First-principles data

Task: estimate the r2SCAN, for one domain at 0 K result for the rubidium tungsten oxide Rb₂W₄O₁₃ [P6, #168].
Answer: size of the longitudinal piezoelectric coefficient d along c 44.5 pC/N

Task: estimate the r2SCAN, for one domain at 0 K result for CdNa₂SiS₄ [I4̄, #82].
Answer: size of the longitudinal piezoelectric coefficient d along c 0.0 pC/N

Task: estimate the r2SCAN+rVV10, for one domain at 0 K result for Ba₄OBr₃Cl₃ [P6₃mc, #186].
Answer: size of the longitudinal piezoelectric coefficient d along c 24.2 pC/N

Q: What does r2SCAN+rVV10, for one domain at 0 K give for potassium sodium niobate (KNaNb₂O₆) [R3, #146]?
A: The size of the longitudinal piezoelectric coefficient d along c is 12.8 pC/N.